Calculations on the zirconium lithium silicide ZrLiSi in P-6m2 with PBEsol (remark: without LO-TO splitting) yield a top zone-centre optical mode of 566 cm-1. Calculations on SbCrF6 in R-3 with TM yield a computed energy gap of 2.2 eV. Calculations on intermetallic HfZrBi in I4/mmm with WC yield a cell volume per atom of 23 Å³/atom. With HSEsol, we obtain for TlSbTeO6 in P312 (under biaxial strain of +2% in the (0001) plane, other dimensions fixed) a computed energy gap of 2.6 eV. With Stillinger-Weber (force field), we obtain for Hg2Zn4SeTe5 in P3m1 (remark: without LO-TO splitting) a top zone-centre optical mode of 290 cm-1. With HSE12, we obtain for the scandium gallium aluminum nitride ScGa2Al2N5 in R3m ((0001) plane strained biaxially by +0.5%) a computed smallest direct gap of 4.189 eV, a ΔE vs. the undeformed cell of 0.776 meV/atom and an average of the two in-plane principal stresses (tension taken as positive) of 2.146 GPa. With PET-OMat-S (machine-learned potential), we obtain for Mg2CuGaSe4 in I-42m (remark: without LO-TO splitting) a top zone-centre optical mode of 291 cm-1. Calculations on PtCuGa4 in P4/mmm with r²SCAN yield a (ρλ)_c of 10.39 10⁻¹⁶ Ω m².